First-principles data

[GGA-PBEsol] PbPa15N16 [Im-3m]: bulk modulus B_0 = 225 GPa
[r²SCAN] IO5Pr [C2/c, monoclinic]: formation energy = -1.56 eV per atom
[r²SCAN] CdMgSSe (1 2 0) surface [Pna2_1, orthorhombic]: γ_surf = 0.46 J/m²
[a search for surface states (r2SCAN)] LuN2Sc [R-3m, rhombohedral]: calculated in-gap extent of unoccupied surface states below the bulk CBM = 0.00 eV, calculated extent of occupied surface states into the band gap = 0.06 eV, calculated portion of the bandgap spanned by surface states = 0.06 eV
[r²SCAN] MnO9Sr3Ti2 [P4/mmm, tetragonal]: mass density = 5.32 g/cc, signed distance to the hull of all other phases (positive above) = 16 meV/atom, cohesive energy of the solid = 6.07 eV per atom
[r2SCAN+rVV10] Bi2CsTl4 [Pnnm, orthorhombic]: bulk modulus B_0 = 25 GPa
[r²SCAN] In3Rb2 [I4/mmm, tetragonal]: elastic shear modulus = 12 GPa, elastic modulus = 31 GPa
[rev-vdW-DF2] AgCuSe4 [P2_1/m, monoclinic]: mass density = 6.14 g/cc, signed distance to the hull of all other phases (positive above) = 19 meV/atom, density of states at the Fermi level = 0.17 per eV per atom